First-principles data

formula & space group & system & experimental value & method & remark & result \\
\hline
AgInSb & R3m & - & - & DFT (r2SCAN) & - & average DOS within approximately ±0.2 eV of the Fermi level 0.366 states/eV per atom; avg. Fermi velocity v$_{F}$ 11.04 10⁵ m/s \\
triclinic Ca$_{2}$CrP$_{3}$ & P$\bar{1}$ & (001) plane strained biaxially by -2% & - & DFT (r2SCAN) & - & average DOS within approximately ±0.4 eV of the Fermi level 0.392 states/eV per atom; ΔE vs. the undeformed cell 4.360 meV atom⁻¹; half-trace of the in-plane stress tensor (compression negative) -1.743 GPa \\
rhombohedral K$_{2}$ScTlBr$_{6}$ & R3 & constrained to the K$_{2}$ScTlCl$_{6}$ lattice & - & DFT (PBEsol) & - & average distance from each atom to its closest neighbor 2.763 Å; average distance from the Br site to the atoms in its nearest-neighbour shell 2.626 Å \\
trigonal BaSn$_{2}$Te$_{3}$ & P$\bar{3}$m1 & ordered P$\bar{3}$m1 structure with 17% unlike-atom pairs & - & DFT-LDA & doubtful: it includes the strain energy of another functional's geometry & relative energy taking the P$\bar{3}$m1 atomic ordering with 33% unlike-species pairs as zero -12.59 meV atom⁻¹ \\
rhombohedral Y$_{2}$ScNi$_{9}$ & R$\bar{3}$m & under 4.5 GPa pressure & - & DFT (PBEsol) & - & lattice constant a 4.783 Å; c 23.81 Å; crystallographic density D$_{x}$ 7.929 g/cm³; average distance from each atom to its closest neighbor 2.473 Å; d$_{min}$(Ni–first shell) 2.371 Å; distance from Ni to its farthest first-shell neighbor 3.075 Å \\
3R-WS$_{2}$ & - & - & optical gap 2.07 eV (3R) & GW (G0W0@PBEsol) & - & theoretical electronic band gap 1.56 eV \\
hexagonal W$_{4}$GeC$_{2}$As & P$\bar{6}$m2 & - & - & DFT (r2SCAN) & - & crystallographic density D$_{x}$ 14.03 g/cm³; average distance from each atom to its closest neighbor 2.274 Å; lattice constant a 3.215 Å; c 11.99 Å; average of the 3 shortest interatomic distances from the W site 2.142 Å \\
orthorhombic Fe$_{3}$PtPd$_{4}$ & Pmmm & constrained to the Fe$_{3}$PtNi$_{4}$ lattice & - & DFT (PBEsol) & - & average DOS within approximately ±0.2 eV of the Fermi level 0.845 states/eV per atom; spin polarization ratio near the Fermi energy -29.95 %; maximum local spin moment 2.855 μB \\
monoclinic ordered Al$_{0.75}$Ga$_{0.25}$O & C2 & (001) plane strained biaxially by +2% & - & hybrid DFT (HSE06) & - & distance from Al to its farthest first-shell neighbor 2.037 Å; (001) out-of-plane strain -0.224 % \\
orthorhombic Ni$_{3}$Cu & Pmm2 & - & - & DFT (r2SCAN) & - & volume 10.7 Å3/atom \\
orthorhombic CoCuAl$_{2}$ & Cmme & - & - & DFT (PBEsol) & - & bulk modulus K 160 GPa \\
hexagonal CaIr$_{5}$ & P6/mmm & - & - & SCAN & - & theoretical electronic band gap 0.00 eV \\
orthorhombic Ga$_{4}$N$_{2}$PAs & Pmm2 & - & - & rev-vdW-DF2 & - & formation energy from the elements 0.15 eV atom⁻¹ \\
tetragonal Pd$_{9}$CuSn$_{2}$ & P4/mmm & - & - & PET-OMat-S (machine-learned potential) & - & formation energy from the elements -0.35 eV atom⁻¹ \\
trigonal Mg$_{4}$Ta$_{2}$O$_{9}$ & P3c1 & - & - & DFT (PBEsol) & - & formation energy from the elements -2.91 eV atom⁻¹ \\
orthorhombic YCuAlGa & Cmc2$_{1}$ & - & - & DFT (PBEsol) & - & Debye temperature from elastic wave velocities 390.5 K \\